Simulation summary

crystal, space group, functional, remark, energy of mixing from Mg3Al2N4 and Zn3Al2N4 in the C2/c structure [meV/atom]
ordered Mg₀.₅Zn₂.₅Al₂N₄, C2, r2SCAN, doubtful: the cell and its end members may not have kept one structure, 17.65